Computed values

According to r2SCAN, bismuth incorporated on the germanium sublattice in GeSnO4 [Cmmm] (1 of 4 replaced) has a cell length a of 6.615 Å, a lattice constant b of 6.630 Å, a c-axis length of 3.119 Å, an average nearest-neighbor distance at the 6-coordinate dopant site of 2.168 Å and a change in average atomic volume of 6.837 %.

At the PBEsol level, HgZn3S3Se [P3m1] shows a cell length a of 3.913 Å and a c-axis length of 12.97 Å.